First-principles data

rutile TiO2, (110) film strained 25% of the way to the lattice of MoO2, space group Imma, the ideal rutile cell's axes a ≤ b, single domain at 0 K and fixed strain | PBEsol (remark: the same calculation in r2SCAN+rVV10 missed its lab check; undoped rutile TiO2 comes out much too soft) | average static permittivity ⟨εs⟩: 224 | out-of-plane static dielectric constant: 185 | static relative permittivity along the a axis: 166 | zero-frequency dielectric constant for E ∥ b: 166 | c-axis static κ: 341
m-phase Hf0.5Zr0.5O2 with P21/c symmetry, in-plane lattice fixed to the polar phase's (111) plane at +3% biaxial strain, most stable orientation of this phase, one Hf16Zr16O64 special quasirandom structure | PBEsol (remark: not checked against measurements) | εr^S (static, mean): 20.9 | out-of-plane static permittivity at fixed strain, long axis about 55° and twofold axis about 55° from the film normal, with the normal inside the obtuse monoclinic angle: 21.1 | mean optical dielectric constant: 5.27 | smallest eigenvalue of the static εr tensor at zero strain change: 16.9 | intermediate principal value of the clamped static dielectric tensor: 22.0 | largest principal static dielectric constant at fixed strain: 23.9
ZrO2:Si (18.8 cat%) in the monoclinic P21/c phase, fully relaxed, single Zr26Si6O64 SQS | r2SCAN (remark: the monoclinic phase is strongly distorted; a more distorted form of the stress-free monoclinic phase is lower) | εr^S (static, mean): 20.6 | smallest eigenvalue of the static εr tensor at zero strain change: 17.4 | intermediate principal value of the clamped static dielectric tensor: 20.2 | largest principal static dielectric constant at fixed strain: 24.3
monoclinic (P21/c) HfO2 with Ta on 3.12% of the cation sites and N on 1.56% of the anion sites, stress-free, one quasi-random Hf31TaO63N cell | LDA | εr^S (static, mean): 17.8 | smallest eigenvalue of the static εr tensor at zero strain change: 14.4 | intermediate principal value of the clamped static dielectric tensor: 18.6 | largest principal static dielectric constant at fixed strain: 20.4